First-principles data

Intact adsorbed GaEt3 on pristine Co(0001) (coverage 1.19 per nm²) was studied in r2SCAN on r2SCAN+rVV10 geometries (remark: at best metastable, as a reacted form is lower), where its work function after adsorption equals 4.23 eV.